{"formula": "TaVCN", "sg": "No. 164", "xc": "DFT (r2SCAN)", "calculated density [g/cm^3]": 10.54, "mean nearest-neighbor separation [Å]": 2.143, "cell length a [Å]": 2.934, "c [Å]": 10.90, "average distance from the V site to its 6 nearest neighbors [Å]": 2.124}
{"formula": "InGa2Sb3", "sg": "No. 21", "xc": "DFT (r2SCAN)", "calculated density [g/cm^3]": 5.553, "mean nearest-neighbor separation [Å]": 2.693, "cell length a [Å]": 6.271, "lattice constant b [Å]": 18.80, "c [Å]": 6.285, "average distance from the Sb site to its 4 nearest neighbors [Å]": 2.719}
{"formula": "BaSr2NiS2O2", "sg": "No. 1", "xc": "DFT (PBEsol)", "calculated density [g/cm^3]": 4.398, "mean nearest-neighbor separation [Å]": 2.251, "cell length a [Å]": 7.437, "lattice constant b [Å]": 7.583, "c [Å]": 7.744, "average O nearest-neighbor distance [Å]": 1.820}
{"formula": "Nb4VCr", "sg": "Amm2", "xc": "DFT (r2SCAN)", "calculated density [g/cm^3]": 8.118, "mean nearest-neighbor separation [Å]": 2.651, "cell length a [Å]": 3.185, "lattice constant b [Å]": 4.619, "c [Å]": 13.20, "average distance between V and its 8 nearest neighbours [Å]": 2.761}
{"formula": "LaY3Fe4C4", "sg": "No. 107", "xc": "DFT (PBEsol)", "calculated density [g/cm^3]": 6.291, "mean nearest-neighbor separation [Å]": 2.213, "cell length a [Å]": 4.769, "c [Å]": 15.71, "average distance from the Y site to its 13 nearest neighbors [Å]": 3.001}
{"formula": "CsY2TlTe4", "sg": "No. 187", "xc": "hybrid DFT (HSE06)", "calculated density [g/cm^3]": 5.726, "mean nearest-neighbor separation [Å]": 3.238, "cell length a [Å]": 4.480, "c [Å]": 17.11, "average distance from the Te site to its 3 nearest neighbors [Å]": 3.102}
{"formula": "Ga3AlP2Sb2", "sg": "P3m1", "xc": "DFT (r2SCAN)", "calculated density [g/cm^3]": 4.603, "mean nearest-neighbor separation [Å]": 2.444, "cell length a [Å]": 4.084, "c [Å]": 13.53, "average distance from the Sb site to its 4 nearest neighbors [Å]": 2.595}
{"formula": "Ta3Cu2", "sg": "I4/mmm", "xc": "DFT (r2SCAN)", "calculated density [g/cm^3]": 14.29, "mean nearest-neighbor separation [Å]": 2.677, "cell length a [Å]": 3.259, "c [Å]": 14.65, "average distance from the Ta site to its 14 nearest neighbors [Å]": 2.945}
{"formula": "TiVMoTe6", "sg": "No. 8", "xc": "r²SCAN+rVV10", "calculated density [g/cm^3]": 6.803, "mean nearest-neighbor separation [Å]": 2.665, "cell length a [Å]": 17.34, "lattice constant b [Å]": 3.612, "c [Å]": 8.024, "interaxial angle β in the conventional cell [degrees]": 111.1}
{"formula": "LiInRuH6", "sg": "No. 149", "xc": "DFT (r2SCAN)", "calculated density [g/cm^3]": 4.271, "mean nearest-neighbor separation [Å]": 1.774, "cell length a [Å]": 4.651, "c [Å]": 4.749, "average distance from the Li site to its 6 nearest neighbors [Å]": 2.034}
{"formula": "CsIrS2", "sg": "No. 164", "xc": "DFT (r2SCAN)", "calculated density [g/cm^3]": 7.093, "mean nearest-neighbor separation [Å]": 2.675, "cell length a [Å]": 3.734, "c [Å]": 7.548, "average distance from the Cs site to its 14 nearest neighbors [Å]": 3.608}
{"formula": "RbKSrCaSb2", "sg": "Pmm2", "xc": "DFT (r2SCAN)", "calculated density [g/cm^3]": 3.217, "mean nearest-neighbor separation [Å]": 3.361, "average distance between Ca and its 4 nearest neighbours [Å]": 3.242, "average distance between Sr and its 4 nearest neighbours [Å]": 3.242}